* underdense amorphous InGaZnO4 of density 4.75 g/cm³, In atom (bonded to 4 O at 2.01 to 2.07 Å), defect-free, quenched sample 2: r2SCAN (remark: such values missed their lab check, which had only other elements; a learned potential made the glass) C_Q(¹¹⁵In) 258 MHz, EFG tensor asymmetry 0.70
* Si-site P at the coincidence heterointerface of CoSi2(111) (Si termination) with TaN(0001) (WC prototype, N termination), one solute atom per 0.86 nm², matched at 7:12 surface cells, rotated by 10.9°, TaN strained by -2.2% and -2.2%: PBEsol (remark: not checked against measurements; an idealized interface, with no sites tried inside the TaN; a lower structure may exist; the clean interface may be only metastable) minimum segregation energy over all sites, relative to a substitutional site in bulk CoSi2 (negative if bound) -0.19 eV
* amorphous SiOCN with 11% H (modelled as Si40O40N18C10H14), reaction Si-N + H2 → Si-H + H-N of one molecule with one Si-N bond, at one 1.71 Å bond picked as typical, with the attacked Si bonded to 1 O and 3 N, and the leaving N to 3 Si at angles of 117° and 135° to the bond, in the product: r²SCAN+rVV10 (remark: the glass is a bond-switching model; the attacked bond doesn't fully break) distance between the attacked Si and the leaving N 1.88 angstrom, Si–H distance (attacked atom to the molecule's attacking atom) 1.51 angstrom, H(attacking)–H(transferred) distance 3.21 angstrom, interatomic distance between the departing N and the migrating H 1.03 angstrom
* monoclinic zirconium oxide (P21/c), interstitial Au atom (Au_i): r²SCAN with HSE06 band edges (remark: a lower state may be missing; spin-orbit coupling matters here, and is left out; less sure for a partly filled d or f shell; the carriers may be the host's own; an unsure finite-size correction; the host's gap may be too narrow) trap level Et − Ev (+1/+3) 2.18 eV, trap depth Ec − Et (+1/+3) 3.02 eV
* H2Se adsorbed on fluorinated α-Al2O3(0001), with 15.3 bridging F per nm², coverage 0.73 per nm², intact: HSE06-D3//r²SCAN+rVV10 (remark: not checked against measurements) E_ads (negative for stable adsorption) -0.22 eV
* amorphous-state ZrF4, reaction ZrCl* + F* + HCl(g) → ZrCl2* + HF(g) at a top Zr atom (originally bonded to 6 F), 1.39 nm² cell: r²SCAN+rVV10 (remark: not checked against measurements; a state may be metastable; one site of one small amorphous model) reaction energy of the ligand's uptake 0.62 eV
* AlMe3 adsorbed on Si(111), with one OH on each top Si atom, coverage 0.87 per nm², intact: rev-vdW-DF2//r²SCAN+rVV10 (remark: not checked against measurements; an idealized termination) ΔE_ads relative to ½ Al2(CH3)6(g) -0.59 eV
* Pd2Al3 (P-3m1), 0.2 at.% excess Pd: RPBE + transition-state theory with r²SCAN vibrations (remark: the same calculation in r2SCAN missed its lab check on diffusion in compounds; a lower path may exist) activation energy for net-transport (non-tracer) diffusion of whole formula units along the c axis at 300 °C 3.52 eV, log10 of the mass-transport (not tracer) diffusion coefficient of whole formula units in cm²/s at 100 °C along the c axis -43.9, log10 of the mass-transport (not tracer) diffusion coefficient of whole formula units in cm²/s at 300 °C along the c axis -27.4, log10 of the mass-transport (not tracer) diffusion coefficient of whole formula units in cm²/s at 400 °C along the c axis -22.8
* otherwise hydrogen-covered (0001) face of 4H-SiC with bilayer steps, reaction SiH2Cl2(g) → SiHCl2* + H* (dissociative adsorption; SiHCl2 goes to the C atom and H to the Si atom) at an atom of a step's edge and a top atom bonded to it (bare C and bare Si), 2.62 nm² cell: transition-state theory on ωB97M-V//r²SCAN+rVV10 (remark: r2SCAN+rVV10 missed its lab check on barriers) log10 of the number of barrier crossings per second per free site from the gas at 1 Torr, 1100 °C 2.1, log10 of the number of barrier crossings per second per free site from the gas at 1 Torr, 1350 °C 2.1, log10 of the number of barrier crossings per second per free site from the gas at 1 Torr, 1600 °C 2.0, log₁₀ of the first-order rate constant for reaction from the adsorbed state, in s⁻¹, at 1100 °C 10.5, log₁₀ of the first-order rate constant for reaction from the adsorbed state, in s⁻¹, at 1350 °C 10.7, log₁₀ of the first-order rate constant for reaction from the adsorbed state, in s⁻¹, at 1600 °C 10.9
* Ruddlesden-Popper phase Sr2TiO4 with 1 Zr substituted for Ti in a cell of 4 formula units, stress-free, space group P4/m, the ideal Ruddlesden-Popper cell's axes a ≤ b: PBEsol (remark: the same calculation in PBEsol on the r2SCAN+rVV10 structure missed its lab check) clamped-ion permittivity ε∞,a 4.87, b-axis optical permittivity 4.87, ε∞ (E ∥ c) 4.69
* gas-phase dissociation MeOH → OCH3 + H, parent molecule: methanol: CCSD(T)//ωB97X-D3(BJ) (remark: not checked against measurements) BDE(0 K) 4.44 eV
* asymmetric Σ3 (110)/(114) tilt boundary about [1-10] in face-centred cubic silver: RPBE (remark: not checked against measurements) ideal work of separation 1.10 J m⁻²